Computed values

| Crystal | Symmetry | Functional | rms displacement u_rms of Sr along [100] at T = 298 K [Å] | b-axis RMS displacement of Sr at 298 K [Å] | 298 K rms displacement ⟨u_c²⟩^(1/2) of strontium atoms [Å] | rms displacement u_rms of Zn along [100] at T = 298 K [Å] | b-axis RMS displacement of Zn at 298 K [Å] | 298 K rms displacement ⟨u_c²⟩^(1/2) of zinc atoms [Å] |
|---|---|---|---|---|---|---|---|---|
| SrZnAs₂O₇ | P2₁/c, no. 14 | r²SCAN | 0.083 | 0.095 | 0.098 | 0.086 | 0.086 | 0.093 |